| Formula | Space group | Case | Functional | Remark | Result |
|---|---|---|---|---|---|
| InGaAl3Sb5 (010) | No. 8 | 6.6 Å thick | r2SCAN meta-GGA | - | ionization potential 5.04 eV |
| Zr2Pt4S6AsSe5 | No. 8 | distant dopant pair | rVV10 | - | density of states within about 0.4 eV of the Fermi level 0.239 states/eV per atom |
| ordered Ta0.2Nb0.8C | No. 166 | - | r2SCAN+SOC | - | density of states within about 0.4 eV of the Fermi level 0.345 states/eV per atom |
| ZrO2 | - | (001) film, about 8 Å thick, with Se for the outermost O | DFT-LDA | - | ionization potential 6.05 eV |
| Ge4Si11C | No. 8 | - | r2SCAN meta-GGA | - | lattice constant a 16.52 Å; lattice constant b 3.792 Å; lattice constant c 12.59 Å |
| SrSnS2 | No. 8 | - | MACE-MPA-0 (machine-learned potential) | - | volume 27.2 Å³/atom |
| TaMo4S6Se4 | Cm | I substituting for Se (site 2 of 4), 1 in 8 | PET-OMat-S (machine-learned potential) | doubtful: it includes the strain energy of another functional's geometry | substitution energy 0.99 eV |
| MgHg4SeTe4 | Imm2 | - | DFT (PBEsol) | - | bulk modulus 42 GPa |
| Y3PdAuAgIn3 | No. 143 | - | r2SCAN meta-GGA | - | lattice constant a 7.852 Å; lattice constant c 3.785 Å |
| Ti6C5 (110) | No. 12 | 4.4 Å thick | DFT-LDA | doubtful: it includes the strain energy of another functional's geometry | surface energy 3.25 J/m2 |
| Pd6InSb | No. 187 | lead at the indium position, 1/6 substitution | PET-OMAD-S (machine-learned potential) | - | substitution energy 0.91 eV |
| LaPrAg2O5 | No. 8 | - | DFT (PBEsol) | - | mean distance from La to its 8 nearest neighbours 2.556 Å; mean distance from Pr to its 8 nearest neighbours 2.479 Å |